Computed values

DFT-r2SCAN gives Sc3NiRh2Sn3 [P-62m, no. 189] an absorption cross section per particle volume (C_abs/V) for a small sphere immersed in water, 400 to 700 nm of 12 μm²/μm³ and an absorption cross section per particle volume (C_abs/V) for a small sphere immersed in water, 700 to 1350 nm of 4.5 μm²/μm³.
DFT-r2SCAN gives MgInGa [F-43m] an absorption cross section per particle volume (C_abs/V) for a small sphere immersed in water, 400 to 700 nm of 6.7 μm²/μm³ and an absorption cross section per particle volume (C_abs/V) for a small sphere immersed in water, 700 to 1350 nm of 3.7 μm²/μm³.